Computed values

Au5Zn2Ga2, film, in (001) orientation,, ca. 10 Å thick, in the ordered crystal's own setting, outermost Au sites occupied by Pt | DFT (LDA) | mean density of states in a window of roughly ±0.2 eV centred on EF 0.238 states/eV per atom
Nb3W4Mo(110) slab (space group P4mm, tetragonal), 11.2 Å slab | HSEsol | mean density of states in a window of roughly ±0.2 eV centred on EF 0.574 states/eV per atom
SrMg2Rh2 (space group P4/mbm), (100) surface, 3.9 Å film | DFT (LDA) | mean density of states in a window of roughly ±0.2 eV centred on EF 0.385 states/eV per atom
VSnO2 (space group R-3m), (11-20) surface, 7.6 Å film | DFT-PBEsol (remark: doubtful: the cells may be in different spin or electronic states, so their differences needn't come from the stated change) | mean density of states in a window of roughly ±0.2 eV centred on EF 0.432 states/eV per atom | spin polarization near the Fermi level 19.80 % | largest on-site spin moment 1.459 Bohr magnetons